First-principles data

Al7BN8 [Cm], interstitial Ta, an ordered alloy by HSE (remark: the guest may have taken a host atom's site) -> d_min(Ta–N), q = +3 1.96 Å, d_min(Ta–N), q = +2 2.05 Å